First-principles data

According to HSE06@PBE, alpha-Ge3N4 has a computed energy band gap of 3.7 eV.
At the DFT-LDA level, HgZn3S4 [P3m1] (+1.5% biaxial strain in the (0001) plane) shows a computed energy band gap of 0.6 eV.
At the rev-vdW-DF2 level, ReHfTe4 [P3m1] shows a computed energy band gap of 0.0 eV.
According to HSEsol, Hg2SeTe [R3m] has a computed energy band gap of 0.0 eV.